DFT results

[DFT-r2SCAN] PdCd15Ge8Si8P32(101) surface (I-4, #82) (remark: may be polar): specific surface energy = 0.91 J m⁻²
[DFT-r2SCAN] intermetallic Fe8Ga(31-2) surface (C2/m, #12): specific surface energy = 2.32 J m⁻²
[r²SCAN+rVV10] Pd3Pb3Bi4 (I4/m), (114) surface: specific surface energy = 0.65 J m⁻²
[DFT-r2SCAN] intermetallic TiFeIrAl(331) surface (F-43m, #216), no spin (remark: may be polar): specific surface energy = 3.14 J m⁻²
[DFT-r2SCAN] Al4GeO8(311) surface (F-43m, #216): specific surface energy = 0.69 J m⁻²
[r²SCAN+rVV10] Be2TeSe(320) surface (Pna21, #33): specific surface energy = 0.56 J m⁻²
[r²SCAN+rVV10] CaRuO4 (Pbcn), (101) surface: specific surface energy = 0.67 J m⁻²
[DFT-r2SCAN] Nb5Ge3B(010) surface (Pnma, #62): specific surface energy = 1.41 J m⁻²
[DFT-r2SCAN] strontium platinum oxide Sr2PtO4 (Pbam, #55), (110) surface: specific surface energy = 1.09 J m⁻²
[DFT-r2SCAN] Ga4Al12As15Te (I-43m), (321) surface (remark: perhaps lowered by a distortion): specific surface energy = 0.87 J m⁻²
[DFT-r2SCAN] iridium germanide Ir5Ge3 (Pbam, #55), (010) surface: specific surface energy = 1.56 J m⁻²
[r²SCAN+rVV10] TlBi15O8F32(101) surface (P1, #1): specific surface energy = 0.56 J m⁻²
[DFT-r2SCAN] Pb2As2O7 (C2), (110) surface: specific surface energy = 0.40 J m⁻²
[DFT-r2SCAN] potassium manganese sulfide KMnS2 (I-42d, #122), (112) surface (remark: may be polar): specific surface energy = 0.46 J m⁻²
[r²SCAN+rVV10] chalcopyrite ZnSnP2(001) surface: specific surface energy = 1.00 J m⁻²
[DFT-r2SCAN] barium yttrium germanide Ba2Y3Ge4 (Pnma, #62), (011) surface: specific surface energy = 0.78 J m⁻²